PBE+D3 predicts that SnSiGe2O8 (P2) has an enthalpy of mixing ΔH_mix from the P2 end members SnGe3O8 and SnSi3O8 of -6.388 meV per atom.